DFT results

CsLiYTe3 [Cmcm] by r²SCAN, for the best-conducting or the mean polarisation → lowest plasmon energy for the most conductive or the average polarisation 1.62 eV
MoO2F [Imma] by r²SCAN, for the best-conducting or the mean polarisation → lowest plasmon energy for the most conductive or the average polarisation 2.23 eV
Ba4Rh6O19 [I23], wavelength: 633, thickness: 10 by r²SCAN, for the best-conducting or the mean polarisation (remark: above a zero of ε1 at 1.61 eV that is too damped to count) → lowest plasmon energy for the most conductive or the average polarisation 22.03 eV
Bi2GaO5 [C2/c] by r²SCAN, for the best-conducting or the mean polarisation → lowest plasmon energy for the most conductive or the average polarisation 1.29 eV
Li3Y13O10N6 [P4/mmm] by r²SCAN, for the best-conducting or the mean polarisation → lowest plasmon energy for the most conductive or the average polarisation 2.02 eV
CaN4 [Pnma], wavelength: 532, thickness: 10 by PBEsol, for the best-conducting or the mean polarisation → lowest plasmon energy for the most conductive or the average polarisation 3.40 eV
LaSnSe [P4/nmm] by r²SCAN, for the best-conducting or the mean polarisation (remark: above a zero of ε1 at 2.07 eV that is too damped to count) → lowest plasmon energy for the most conductive or the average polarisation 13.93 eV
Cu3ZnS3Cl [R3m] by r²SCAN, for the best-conducting or the mean polarisation → lowest plasmon energy for the most conductive or the average polarisation 2.77 eV
NbV2O3 [P4/mmm] by r²SCAN, for the best-conducting or the mean polarisation (remark: above a zero of ε1 at 1.28 eV that is too damped to count) → lowest plasmon energy for the most conductive or the average polarisation 13.78 eV
Ruddlesden-Popper Sr2IrO4 by r²SCAN, for the best-conducting or the mean polarisation → lowest plasmon energy for the most conductive or the average polarisation 1.22 eV
AuHgIn [R-3m] by r²SCAN, for the best-conducting or the mean polarisation → lowest plasmon energy for the most conductive or the average polarisation 8.47 eV
NaSr2Ta3O9 [P-3c1] by r²SCAN, for the best-conducting or the mean polarisation → lowest plasmon energy for the most conductive or the average polarisation 2.14 eV
VRu2Rh8Ir [P4/mmm] by r²SCAN, for the best-conducting or the mean polarisation → lowest plasmon energy for the most conductive or the average polarisation 9.50 eV
BaY4Ga2Te4 [P63/mmc] by r²SCAN, for the best-conducting or the mean polarisation (remark: above a zero of ε1 at 1.47 eV that is too damped to count) → lowest plasmon energy for the most conductive or the average polarisation 14.21 eV
Sr3FeVReO9 [P3m1] by r²SCAN, for the best-conducting or the mean polarisation (remark: above a zero of ε1 at 0.35 eV that is too damped to count) → lowest plasmon energy for the most conductive or the average polarisation 1.81 eV
IrAl4 [C2/m], wavelength: 633, thickness: 10 by r²SCAN, for the best-conducting or the mean polarisation (remark: above a zero of ε1 at 2.37 eV that is too damped to count) → lowest plasmon energy for the most conductive or the average polarisation 18.43 eV
LiMg4Cd4 [P-3m1] by r²SCAN, for the best-conducting or the mean polarisation → lowest plasmon energy for the most conductive or the average polarisation 9.06 eV
IrTe2 [C2/m] by r²SCAN, for the best-conducting or the mean polarisation (remark: above a zero of ε1 at 0.32 eV that is too damped to count) → lowest plasmon energy for the most conductive or the average polarisation 20.07 eV
Ag2AlO2 [P-3m1] by r²SCAN, for the best-conducting or the mean polarisation (remark: above a zero of ε1 at 0.83 eV that is too damped to count) → lowest plasmon energy for the most conductive or the average polarisation 22.65 eV
K2Cu3Se3 [P63/mcm] by r²SCAN+rVV10, for the best-conducting or the mean polarisation → lowest plasmon energy for the most conductive or the average polarisation 1.78 eV
Li12Ca2La2Te3 [P4/nmm] by r²SCAN, for the best-conducting or the mean polarisation → lowest plasmon energy for the most conductive or the average polarisation 2.80 eV
LaY3BiTe3 [Pm-3m] by r²SCAN, for the best-conducting or the mean polarisation (remark: above a zero of ε1 at 1.59 eV that is too damped to count) → lowest plasmon energy for the most conductive or the average polarisation 15.31 eV
Sc4HfTiN6 [C2] by r²SCAN, for the best-conducting or the mean polarisation (remark: above a zero of ε1 at 1.93 eV that is too damped to count) → lowest plasmon energy for the most conductive or the average polarisation 14.36 eV
Mo2O3N [P21] by r²SCAN, for the best-conducting or the mean polarisation (remark: above a zero of ε1 at 0.85 eV that is too damped to count) → lowest plasmon energy for the most conductive or the average polarisation 11.48 eV